Simulation summary

We ran transition-state theory with Eckart tunneling on ωB97M-V//ωB97X-D3(BJ) on the gas-phase reaction of WOF$_4$ with (CH$_3$)$_3$CNH$_2$ giving WO((CH$_3$)$_3$CNH)F$_3$ and HF (remark: this method missed its lab check on rates) and found that its log10 P$_{rxn}$ (per collision, T = 100 °C, high-pressure limit) is -8.4, its log10 P$_{rxn}$ (per collision, T = 200 °C, high-pressure limit) is -7.6, its log10 P$_{rxn}$ (per collision, T = 300 °C, high-pressure limit) is -7.1 and its log10 P$_{rxn}$ (per collision, T = 400 °C, high-pressure limit) is -6.8.